## rutile tin dioxide, (N_O + N_O) complex, q = +2, S = 1, approximate C1 symmetry
r2SCAN on HSE06 geometries results
remark: such values missed their lab check; not corrected for spin contamination
zero-field splitting D (spin-spin part only): 17519 MHz
size of the zero-field splitting E (spin-spin part only): 286 MHz

## α-alumina in R-3c, (Si_Al + C_O) complex, q = +1, S = 1, approximate C1 symmetry
HSE06 results
remark: such values missed their lab check; not corrected for spin contamination
zero-field splitting D (spin-spin part only): 21472 MHz
size of the zero-field splitting E (spin-spin part only): 170 MHz

## silicon, (Li_i + V_Si) complex, charge state +1, S = 1, approximately C_3v symmetry
PBEsol on HSE06 geometries results
remark: such values missed their lab check; not corrected for spin contamination
zero-field splitting D (spin-spin part only): 607 MHz
size of the zero-field splitting E (spin-spin part only): 0.00 MHz